Calculated properties

We ran vdW-DF2 on Ta2MoIr3 (Pmc21) (remark: doubtful: it includes the strain energy of another functional's geometry) and found that its energy of mixing from MoIr and TaIr in the Pmma structure is -27.72 meV/atom.